{"compound": "GaZnHgAs2", "space_group": "P2/m", "method": "DFT (PBEsol)", "computed band gap [eV]": 0.00}